At the HSE06 ΔSCF on r²SCAN geometries level, the Ca–S complex (CaAl–SN) in w-aluminum nitride (charge 0, atom: Ca with 4 N at 2.17 to 2.52 Å and 1 S at 2.47 Å, part of the defect) (remark: such values missed their lab check, which had only other elements) shows a core-level Ca 2p binding-energy shift (relative to Ca on Al's site at charge -1) of 0.25 eV.